| Crystal | Space group | System | Theory | Remark | Result |
|---|---|---|---|---|---|
| AuCuHgSnTe4 | I-4 | - | SevenNet-0 (machine-learned potential) | - | C44 11.08 GPa; VRH Poisson's ratio 0.405; longitudinal acoustic velocity (polycrystalline average) 2.761 km/s; isotropic aggregate VS 1.104 km/s; elastic-constant Debye temperature TD 116.3 K |
| CoPd3Pt3 | R3m | - | EAM (force field) | - | C44 55.05 GPa; VRH Poisson's ratio 0.381; longitudinal acoustic velocity (polycrystalline average) 4.575 km/s; isotropic aggregate VS 2.008 km/s; elastic-constant Debye temperature TD 278.7 K |
| Nb8Pb | I4/mmm | - | PET-OMAD-S (machine-learned potential) | - | C44 35.96 GPa; VRH Poisson's ratio 0.395; longitudinal acoustic velocity (polycrystalline average) 4.399 km/s; isotropic aggregate VS 1.833 km/s; elastic-constant Debye temperature TD 234.3 K |
| Mg2Cd3S4Se | I-4m2 | - | PET-OMat-S (machine-learned potential) | - | C44 25.60 GPa; VRH Poisson's ratio 0.346; longitudinal acoustic velocity (polycrystalline average) 4.442 km/s; isotropic aggregate VS 2.157 km/s; elastic-constant Debye temperature TD 244.7 K |
| HgMg4O5 | I4/mmm | - | MACE-MPA-0 (machine-learned potential) | - | C44 64.99 GPa; VRH Poisson's ratio 0.272; longitudinal acoustic velocity (polycrystalline average) 5.965 km/s; isotropic aggregate VS 3.338 km/s; elastic-constant Debye temperature TD 496.2 K |
| HfSe2 | R-3m | - | PET-OMat-S+D3(BJ) (machine-learned potential) | - | C44 1.50 GPa; VRH Poisson's ratio 0.293 |
| HgSbP | R3m | - | DFT-PBEsol | - | C44 4.34 GPa; VRH Poisson's ratio 0.361; longitudinal acoustic velocity (polycrystalline average) 2.187 km/s; isotropic aggregate VS 1.021 km/s; elastic-constant Debye temperature TD 117.6 K |
| PbZnS2 | P4/mmm | - | MACE-MPA-0 (machine-learned potential) | - | C44 21.98 GPa; VRH Poisson's ratio 0.310; longitudinal acoustic velocity (polycrystalline average) 3.902 km/s; isotropic aggregate VS 2.048 km/s; elastic-constant Debye temperature TD 242.4 K |
| Mg7S2Se2Te3 | R3m | - | PET-OMat-S+D3(BJ) (machine-learned potential) | - | C44 10.49 GPa; VRH Poisson's ratio 0.357; longitudinal acoustic velocity (polycrystalline average) 4.344 km/s; isotropic aggregate VS 2.047 km/s; elastic-constant Debye temperature TD 227.0 K |
| RhCu3Al4 | P4/mmm | - | MACE-MPA-0 (machine-learned potential) | - | C44 81.15 GPa; VRH Poisson's ratio 0.358 |
| SnSi8C | R3m | - | PET-OMat-S (machine-learned potential) | - | C44 32.07 GPa; VRH Poisson's ratio 0.293; calculated Vickers hardness (empirical relation) 5.876 GPa; longitudinal acoustic velocity (polycrystalline average) 6.641 km/s; isotropic aggregate VS 3.596 km/s; elastic-constant Debye temperature TD 443.0 K |
| CaCoNiSn2 | I-4m2 | - | PET-OMat-S (machine-learned potential) | - | C44 3.30 GPa; VRH Poisson's ratio 0.437; longitudinal acoustic velocity (polycrystalline average) 3.503 km/s; isotropic aggregate VS 1.171 km/s; elastic-constant Debye temperature TD 144.6 K |
| Mg3MoO6 | R3 | - | MACE-MPA-0 (machine-learned potential) | - | C44 60.56 GPa; VRH Poisson's ratio 0.286; longitudinal acoustic velocity (polycrystalline average) 7.500 km/s; isotropic aggregate VS 4.106 km/s; elastic-constant Debye temperature TD 613.5 K |
| Pb3TaTi2O9 | P-3m1 | - | MACE-MPA-0 (machine-learned potential) | - | C44 68.56 GPa; VRH Poisson's ratio 0.301; longitudinal acoustic velocity (polycrystalline average) 5.385 km/s; isotropic aggregate VS 2.873 km/s; elastic-constant Debye temperature TD 406.2 K |
| SrCuZnAs2 | I-4m2 | - | PET-MAD-S 1.6 (machine-learned potential) | - | C44 19.22 GPa; VRH Poisson's ratio 0.347; longitudinal acoustic velocity (polycrystalline average) 3.838 km/s; isotropic aggregate VS 1.859 km/s; elastic-constant Debye temperature TD 227.3 K |
| TiCuPtAl | F-43m | - | SevenNet-0 (machine-learned potential) | doubtful: it relaxed to a cell whose proportions differ from the given one's by over 8% | C44 36.92 GPa; VRH Poisson's ratio 0.444 |
| Na5CoSeO2 | P4/mmm | - | DFT-PBEsol | - | C44 14.06 GPa; largest atomic spin magnetic moment 1.733 μB; VRH Poisson's ratio 0.276; longitudinal acoustic velocity (polycrystalline average) 4.784 km/s; isotropic aggregate VS 2.662 km/s; elastic-constant Debye temperature TD 329.9 K |
| Eu2MnH6 | P-3m1 | - | MACE-MPA-0 (machine-learned potential) | - | C44 30.37 GPa; VRH Poisson's ratio 0.174; longitudinal acoustic velocity (polycrystalline average) 3.764 km/s; isotropic aggregate VS 2.364 km/s; elastic-constant Debye temperature TD 356.5 K |
| TaNi2Al5 | I4/mmm | P = 6 GPa | PET-OMAD-S (machine-learned potential) | - | C44 118.8 GPa; VRH Poisson's ratio 0.296; longitudinal acoustic velocity (polycrystalline average) 6.264 km/s; isotropic aggregate VS 3.374 km/s; elastic-constant Debye temperature TD 475.2 K |
| Hf6VSb2 | P-62m | - | MACE-MPA-0 (machine-learned potential) | - | C44 70.59 GPa; VRH Poisson's ratio 0.310; longitudinal acoustic velocity (polycrystalline average) 3.704 km/s; isotropic aggregate VS 1.945 km/s; elastic-constant Debye temperature TD 234.1 K |
| MoFeIr2 | P4/mmm | - | MACE-MPA-0 (machine-learned potential) | - | C44 186.0 GPa; VRH Poisson's ratio 0.246; longitudinal acoustic velocity (polycrystalline average) 5.733 km/s; isotropic aggregate VS 3.328 km/s; elastic-constant Debye temperature TD 457.2 K |
| Sc2InP | R-3m | - | MACE-MPA-0 (machine-learned potential) | - | C44 47.82 GPa; VRH Poisson's ratio 0.244; longitudinal acoustic velocity (polycrystalline average) 5.279 km/s; isotropic aggregate VS 3.071 km/s; elastic-constant Debye temperature TD 361.2 K |
| Cd3HgS2Te2 | R3m | - | Stillinger-Weber (force field) | - | C44 23.14 GPa; VRH Poisson's ratio 0.290; longitudinal acoustic velocity (polycrystalline average) 3.612 km/s; isotropic aggregate VS 1.963 km/s; elastic-constant Debye temperature TD 212.0 K |
| Sr2TeI2 | P-3m1 | - | PET-OMat-S+D3(BJ) (machine-learned potential) | - | C44 8.47 GPa; VRH Poisson's ratio 0.280 |
| Pb2HgSnTe4 | R3m | - | PET-OMAD-S (machine-learned potential) | - | C44 5.29 GPa; VRH Poisson's ratio 0.447; longitudinal acoustic velocity (polycrystalline average) 2.413 km/s; isotropic aggregate VS 0.746 km/s; elastic-constant Debye temperature TD 80.44 K |
| Zn4Ag4Bi3Sb | I4mm | - | PET-OMAD-S (machine-learned potential) | - | C44 9.60 GPa; VRH Poisson's ratio 0.401; longitudinal acoustic velocity (polycrystalline average) 2.983 km/s; isotropic aggregate VS 1.212 km/s; elastic-constant Debye temperature TD 149.3 K |
| MgGeH6 | R-3 | - | SevenNet-l3i5 (machine-learned potential) | - | C44 19.50 GPa; VRH Poisson's ratio 0.189; longitudinal acoustic velocity (polycrystalline average) 4.449 km/s; isotropic aggregate VS 2.754 km/s; elastic-constant Debye temperature TD 412.3 K |
| LaNiNb2O7Br | P4/mmm | - | PET-OMat-S (machine-learned potential) | - | C44 39.84 GPa; VRH Poisson's ratio 0.319; longitudinal acoustic velocity (polycrystalline average) 6.420 km/s; isotropic aggregate VS 3.307 km/s; elastic-constant Debye temperature TD 442.7 K |
| TiNi2Pt | P4/mmm | - | SevenNet-0 (machine-learned potential) | - | C44 54.81 GPa; VRH Poisson's ratio 0.362; longitudinal acoustic velocity (polycrystalline average) 4.688 km/s; isotropic aggregate VS 2.179 km/s; elastic-constant Debye temperature TD 310.1 K |
| SnGe8Si3 | P3m1 | - | PET-MAD-S 1.6 (machine-learned potential) | - | C44 32.80 GPa; VRH Poisson's ratio 0.248; calculated Vickers hardness (empirical relation) 5.979 GPa; longitudinal acoustic velocity (polycrystalline average) 5.020 km/s; isotropic aggregate VS 2.907 km/s; elastic-constant Debye temperature TD 337.0 K |
| YVNi2Sn2 | R3m | - | MACE-MPA-0 (machine-learned potential) | - | C44 34.85 GPa; VRH Poisson's ratio 0.326; longitudinal acoustic velocity (polycrystalline average) 4.462 km/s; isotropic aggregate VS 2.267 km/s; elastic-constant Debye temperature TD 281.1 K |
| Gd3Si2 | P4/mbm | - | PET-OMat-S (machine-learned potential) | - | C44 48.09 GPa; VRH Poisson's ratio 0.252; longitudinal acoustic velocity (polycrystalline average) 3.751 km/s; isotropic aggregate VS 2.161 km/s; elastic-constant Debye temperature TD 246.7 K |